O4 Pt1 Sn1 (space group Cmmm, No. 65), +0.75% biaxial strain in the (100) plane by r²SCAN+D3(BJ) -> theoretical VBM–CBM gap 0.17 eV
Au1 O7 S2 Ta1 (space group Cmcm, No. 63), on the lattice of AgS2TaO7 by r²SCAN+D3(BJ) -> threshold energy for strong absorption (10 per micrometer) 3.971 eV, reflectivity R(λ = 589 nm) 14.24 %, refractive index at a wavelength of 589 nm 2.211, 589 nm extinction coefficient 0.035, refractive index at a wavelength of 193 nm 1.621, 193 nm extinction coefficient 1.291
BeCaO2 (space group I-42d) by revTPSS -> atomic volume 10.3 Å³/atom
Al6 Cu1 Ir3 (space group P3m1, No. 156), +2% biaxial strain in the (0001) plane by optB88-vdW -> DOS within ~0.2 eV of E<sub>F</sub> 0.430 states/eV per atom
Ca2CrRh3 (space group R-3m) by r2SCAN -> magnetization M 0.00 μB per atom
Mg2PbHg4Se7 (space group R3m), at 2 GPa by HSE06 -> theoretical min. direct gap 0.755 eV
C2 Ga1 In1 Sc4 (space group R-3m, No. 166) by PET-MAD-S 1.6 (machine-learned potential) -> G<sub>H</sub> 39.11 GPa, Young's modulus (Voigt–Reuss–Hill average) 100.4 GPa, elastic tensor component C<sub>11</sub> 148.4 GPa, elastic tensor component C<sub>12</sub> 49.20 GPa, elastic tensor component C<sub>13</sub> 32.60 GPa, elastic tensor component C<sub>33</sub> 168.8 GPa
SrCaPd2Al4Si2 (space group C2), -1.2% biaxial strain in the (100) plane by r2SCAN -> maximum distance from Ca to its first-shell neighbors 3.548 Å, out-of-plane strain normal to (100) 1.144 %